Computed values

reaction Mo(N(CH3)2)3(NH)* + H* → Mo(N(CH3)2)2(NH)* + HN(CH3)2* on Mo/N-terminated β-Mo2N(001) by optB88-vdW//rev-vdW-DF2 (remark: this method puts whole depositions too far uphill) => ΔE$_{rxn}$ (species adsorbed separately) 0.14 eV
conversion of adsorbed CH$_3$CHO and adsorbed oxygen into adsorbed CH$_3$CO and adsorbed OH on W(110) by optB88-vdW//rev-vdW-DF2 (remark: the same calculation in rev-vdW-DF2 missed its lab check) => activation energy relative to the separately adsorbed reactants 1.60 eV
Ta in Im$\bar{3}$m, cubic, uniaxial tension along [111] superimposed on a constant hydrostatic tensile stress of 2 GPa, other stress components relaxed, stress and strain relative to the hydrostatic state by DFT (r2SCAN) (remark: the structure may change to another form before the highest stress) => smallest Christoffel matrix eigenvalue ρv² over all directions at 10% tensile strain 8.8 GPa, smallest Christoffel matrix eigenvalue ρv² over all directions at 17.5% tensile strain 25.4 GPa
amorphous Al$_2$O$_3$ surface with an OH density of 7.2 nm⁻², trimethylaluminium adsorbed, simulation cell cross-section 1.11 nm² by transition-state theory on ωB97M-V//r2SCAN+rVV10 (remark: not checked against measurements; includes a surface proton's move; one patch of a glass that a learned potential made; the slab has a lower form) => activation energy for molecular desorption from the Arrhenius equation at 250 °C 1.75 eV, log10[k$_{des}$,mol (s⁻¹)] at 150 °C -2.2, log10[k$_{des}$,mol (s⁻¹)] at 250 °C 1.8, log10[k$_{des}$,mol (s⁻¹)] at 350 °C 4.5, log10[k$_{des}$,mol (s⁻¹)] at 450 °C 6.4
gas-phase insertion reaction of SiCl$_2$ with SiBr$_4$ giving SiBr$_3$SiBrCl$_2$ by ωB97M-V//ωB97X-D3(BJ) => Eckart tunnelling correction κ for the highest-energy TS at 100 °C 1, Eckart tunnelling correction κ for the highest-energy TS at 200 °C 1, Eckart tunnelling correction κ for the highest-energy TS at 300 °C 1, Eckart tunnelling correction κ for the highest-energy TS at 400 °C 1
2H-MoSe$_2$ in P6$_3$/mmc, hexagonal, hafnium at the molybdenum position by hybrid DFT (HSE06) (remark: a lower state may be missing) => most positive thermodynamically stable charge state 0.00 e
dissociation of MoF$_4$Cl into MoF$_3$Cl and F in the gas phase by PBE0-D3(BJ)//ωB97X-D3(BJ) (remark: not checked against measurements) => bond dissociation energy at 0 K 3.77 eV
isolated slab with 6 metal-atom layers built from bulk ferroelectric Pca21 HfO$_2$ in the (001) orientation, polar axis along c, 3 H$_2$O adsorbed on each surface and 1 H⁺ transferred from the positive to the negative surface per 26 Å² cell by HSE06 on r2SCAN+rVV10 geometries (remark: not checked against measurements; some molecules are loosely bound and turn easily; sensitive to the arrangement of H) => vacuum-level shift on going from the negatively to the positively polarised face 1.24 eV